When gaseous NiClBr⁺ (quartet, cation of: bromochloronickel) is calculated with r²SCAN-D4//ωB97X-D3(BJ) (remark: the doublet is spin-contaminated, so the true gap may differ much; a ground state's spin is unsure), the ΔE_elec (doublet − quartet) is 0.37 eV.
When gaseous W(OH)2⁻ (quartet, anion of: dihydroxotungsten) is calculated with PBE0-D3(BJ)//ωB97X-D3(BJ) (remark: the doublet is spin-contaminated, so the true gap may differ much), the ΔE_elec (doublet − quartet) is 0.42 eV.
When gaseous CoCp(CNMe)⁺ (quartet, cation of: (cyclopentadienyl)(methyl isocyanide)cobalt) is calculated with r²SCAN-D4//ωB97X-D3(BJ) (remark: the doublet is spin-contaminated, so the true gap may differ much), the ΔE_elec (doublet − quartet) is 0.11 eV.
When gaseous Rh(O2CH)⁻ (quartet, anion of: (formato)rhodium) is calculated with B2GP-PLYP-D3(BJ)//ωB97X-D3(BJ) (remark: the doublet is spin-contaminated, so the true gap may differ much; a ground state's spin is unsure), the ΔE_elec (doublet − quartet) is 0.15 eV.
We ran PBE0-D3(BJ)//ωB97X-D3(BJ) on gaseous Ir(MeCp)⁻ (quartet, anion of: (methylcyclopentadienyl)iridium) and found that its ΔE_elec (doublet − quartet) is 0.49 eV.
We ran r²SCAN-D4//ωB97X-D3(BJ) on gaseous NbH2 (name: niobium dihydride) (remark: the doublet is spin-contaminated, so the true gap may differ much) and found that its ΔE_elec (doublet − quartet) is 0.49 eV.
When gaseous Rh(EtCp)⁻ (quartet, anion of: (ethylcyclopentadienyl)rhodium) is calculated with B2GP-PLYP-D3(BJ)//ωB97X-D3(BJ) (remark: the doublet is spin-contaminated, so the true gap may differ much), the ΔE_elec (doublet − quartet) is 0.37 eV.
We ran B2GP-PLYP-D3(BJ)//ωB97X-D3(BJ) on gaseous FeF(CO)2 (name: dicarbonylfluoroiron) (remark: a ground state's spin is unsure; spin-contaminated) and found that its ΔE_elec (doublet − quartet) is -0.37 eV.
We ran ωB97M-V//ωB97X-D3(BJ) on gaseous Nb(NtBu)(OH)⁻ (quartet, anion of: (tert-butylimido)(hydroxo)niobium) (remark: the doublet is spin-contaminated, so the true gap may differ much; a ground state's spin is unsure) and found that its ΔE_elec (doublet − quartet) is -0.01 eV.
When gaseous NiO(OH) (name: hydroxooxonickel) is calculated with B2GP-PLYP-D3(BJ)//ωB97X-D3(BJ) (remark: the doublet is spin-contaminated, so the true gap may differ much), the ΔE_elec (doublet − quartet) is 0.15 eV.
When gaseous NbOF⁻ (quartet, anion of: fluorooxoniobium) is calculated with ωB97M-V//ωB97X-D3(BJ) (remark: the doublet is spin-contaminated, so the true gap may differ much; a ground state's spin is unsure), the ΔE_elec (doublet − quartet) is 0.13 eV.
When gaseous Ta(OEt)⁻ (quartet, anion of: ethoxotantalum) is calculated with PBE0-D3(BJ)//ωB97X-D3(BJ) (remark: the doublet is spin-contaminated, so the true gap may differ much), the ΔE_elec (doublet − quartet) is 0.35 eV.
When gaseous VO(NH2)⁻ (quartet, anion of: amidooxovanadium) is calculated with B2GP-PLYP-D3(BJ)//ωB97X-D3(BJ) (remark: the doublet is spin-contaminated, so the true gap may differ much), the ΔE_elec (doublet − quartet) is 0.41 eV.
When gaseous WCl2Br2⁻ (quartet, anion of: dibromodichlorotungsten) is calculated with r²SCAN-D4//ωB97X-D3(BJ) (remark: the doublet is spin-contaminated, so the true gap may differ much), the ΔE_elec (doublet − quartet) is 0.27 eV.
We ran B2GP-PLYP-D3(BJ)//ωB97X-D3(BJ) on gaseous ReMe3⁻ (quartet, anion of: trimethylrhenium) and found that its ΔE_elec (doublet − quartet) is 0.22 eV.
We ran PBE0-D3(BJ)//ωB97X-D3(BJ) on gaseous Pd(OH)2⁺ (quartet, cation of: dihydroxopalladium) (remark: the doublet is spin-contaminated, so the true gap may differ much) and found that its ΔE_elec (doublet − quartet) is 0.22 eV.
We ran r²SCAN-D4//ωB97X-D3(BJ) on gaseous NbFCl2⁻ (quartet, anion of: dichlorofluoroniobium) (remark: the doublet is spin-contaminated, so the true gap may differ much) and found that its ΔE_elec (doublet − quartet) is 0.32 eV.
When gaseous Ru(PMe3)⁺ (quartet, cation of: (trimethylphosphine)ruthenium) is calculated with r²SCAN-D4//ωB97X-D3(BJ) (remark: the doublet is spin-contaminated, so the true gap may differ much), the ΔE_elec (doublet − quartet) is 0.53 eV.
We ran ωB97M-V//ωB97X-D3(BJ) on gaseous Ru(NH2)2⁻ (quartet, anion of: diamidoruthenium) (remark: a structure keeps a stray imaginary mode) and found that its ΔE_elec (doublet − quartet) is 0.27 eV.
We ran ωB97M-V//ωB97X-D3(BJ) on gaseous RuF3 (name: ruthenium trifluoride) and found that its ΔE_elec (doublet − quartet) is 0.37 eV.
We ran r²SCAN-D4//ωB97X-D3(BJ) on gaseous HfCp2⁻ (quartet, anion of: bis(cyclopentadienyl)hafnium) (remark: more diffuse functions might bind the anion more) and found that its ΔE_elec (doublet − quartet) is 0.24 eV.
We ran PBE0-D3(BJ)//ωB97X-D3(BJ) on gaseous MoCpF⁺ (quartet, cation of: (cyclopentadienyl)fluoromolybdenum) (remark: the doublet is spin-contaminated, so the true gap may differ much) and found that its ΔE_elec (doublet − quartet) is 0.35 eV.
When gaseous MoF2⁺ (quartet, cation of: molybdenum difluoride) is calculated with B2GP-PLYP-D3(BJ)//ωB97X-D3(BJ), the ΔE_elec (doublet − quartet) is 0.37 eV.
We ran r²SCAN-D4//ωB97X-D3(BJ) on gaseous Mo(acac)2⁻ (quartet, rearranged, anion of: bis(acetylacetonato)molybdenum) (remark: the doublet is spin-contaminated, so the true gap may differ much; a ground state's spin is unsure) and found that its ΔE_elec (doublet − quartet) is -0.15 eV.